DFT results

According to r2SCAN, an In atom (bonded to 6 O; 3.39 Å from the defect) at an O vacancy holding one H (charge +1; as H on metal; the missing O was bonded to 2 Ga and 1 Zn; nearest metals Ga at 1.8 Å, Zn at 2.0 Å, Ga at 2.8 Å, In at 2.9 Å and In at 3.4 Å) in amorphous InGaZnO4 (remark: such values missed their lab check, which had only other elements; a learned potential made the glass; includes a lasting rearrangement of the glass) has a QCC C_Q for In-115 of -331 MHz and a quadrupolar asymmetry parameter ηQ of 0.79.